formula  symmetry  system  method  remark  result  experiment
rhombohedral CsPF6  R-3m  -  r2SCAN0  -  volume 16.8 Å³ per atom  -
monoclinic BaCuF5  C2/c  -  r²SCAN  -  calculated band gap 1.33 eV  -
Cs2BiBS4  C2/m  -  r²SCAN  -  volume 30.1 Å³ per atom  -
tetragonal FeAsO4  I4_1md  -  r2SCAN+U  -  FM stabilisation energy against the most favourable competing order -91 meV per magnetic atom  -
orthorhombic SrCoIr  Imma  NSP calculation  r²SCAN  -  ρ 10.65 g/cc; cohesive energy 4.41 eV atom⁻¹; density of states at the Fermi level 1.513 per eV per atom  -
cubic Sr3Tb2Si3O12  Ia-3d  -  HSE  4f moments left out  net spin moment 0.00 μ_B/atom  -
orthorhombic Rb2Mg2AsP  Amm2  -  HSE  -  calculated Eg (direct) 1.73 eV  -
chalcopyrite AgFeSe2  -  -  r2SCAN+rVV10  -  formation enthalpy -0.28 eV atom⁻¹  -
CaSnO3  R-3  -  r2SCANh  -  calculated Eg (direct) 5.01 eV; ρ 5.18 g/cc; formation energy ΔEcp relative to the most competing phases 16 meV/atom  CaSnO3 (perovskite type, Pnma): density = 5.572 g/cm³ (X-ray cell volume)
tetragonal LuNiP  I4_1md  -  r²SCAN  -  net spin moment 0.00 μ_B/atom  -
anticuprite Cd(CN)2  -  -  r²SCAN  -  volume 26.3 Å³ per atom  -
tetragonal LiRhSiO4  P4_122  -  GGA-PBEsol  -  calculated band gap 1.85 eV  -